First-principles data

crystal  symmetry  method  remark  result  measured
Cs2Au5  P63/mmc  r2SCAN  -  theoretical density 10.18 g/cm3; energy of cohesion 2.87 eV per atom; electronic density of states at the Fermi level N(EF) 0.252 per eV per atom  -
S6TlYZr  Imm2, no. 44  HSE06  -  calculated smallest valence-to-conduction band separation at the same k-point 1.81 eV  -
lambda-O5Ta2  Pbam, no. 55  HSE06  -  calculated band-gap energy 3.75 eV  O5Ta2 (phase not stated): band gap = 4.0 eV (approximate)
γ-KNO3  -  HSE06  -  calculated band-gap energy 5.12 eV  -
ZnS2  Pa-3  PBE  -  calculated smallest valence-to-conduction band separation at the same k-point 1.75 eV  -
KLiMnO2  C2/m, no. 12  PBEsol+DMFT at 600 K  -  relative DMFT spectral weight of the magnetic ions at the poorer gap edge (taken as 0 for no gap or a gap set by a wide band) 0.0 %  -
Ag2Ta4O11  Cm  r2SCAN  -  heat of formation -2.57 eV per atom  -
NO2Br  Pnma  r2SCAN+rVV10  -  heat of formation -0.10 eV per atom  -
HO2V  P21/c, no. 14  r2SCAN+rVV10  -  atomic volume 8.1 A^3/atom  -
BaCs2I6Sr  P21/c, no. 14  r2SCAN+rVV10  -  atomic volume 48.5 A^3/atom  -
TiF3  I41  r2SCAN+U  -  heat of formation -3.55 eV per atom  TiF3 (R-3c): formation enthalpy = -343.1 kcal/mol (298 K)
MnO4Te  Cm, no. 8  r2SCAN  -  heat of formation -1.42 eV per atom  -
CuMg9O10  C2/m, no. 12  r2SCAN  -  theoretical density 3.94 g/cm3; energy relative to competing phases 28 meV/atom; energy of cohesion 5.11 eV per atom  -
Al2CaS4  I-4, no. 82  HSE06  -  net magnetic moment μ 0.00 Bohr magnetons per atom  -
Y2CI2  R-3m  HSE06  -  calculated smallest valence-to-conduction band separation at the same k-point 1.57 eV  -
In2PS  Amm2, no. 38  r2SCAN  -  atomic volume 27.8 A^3/atom  -
YOI  P4/nmm  r2SCAN  -  ε_elec from r2SCAN 4.66  -
InMnY  Pnma, no. 62  r2SCAN  -  heat of formation -0.40 eV per atom  -
Cl3FeRb  Cmmm, no. 65  r2SCAN+U+rVV10  -  atomic volume 24.2 A^3/atom  -
CoHO2  Pnnm, no. 58  PBEsol  -  theoretical density 5.69 g/cm3  CoHO2 (heterogenite, R-3m): density = 4.931 g/cm³ (calculated from X-ray cell)
CoNb2S6Zr  P6322, no. 182  r2SCAN  -  heat of formation -1.28 eV per atom  -
CrF7Fe2  C2/m, no. 12  r2SCAN+U  the magnetic order is undecided  largest local moment 3.45 Bohr magnetons; μ_0M_s 0.47 T; energy gain of the FM state over the most stable alternative spin configuration -1.2 meV per magnetic atom  -
Hg2FeWO6  C2/m  r2SCAN+U  -  calculated band-gap energy 2.06 eV  -
F6KPd  R-3, no. 148  r2SCAN  -  F2 release energy 0.32 eV per molecule; relative mass loss Δm/m0 for the first F2 release step 7.3 %  -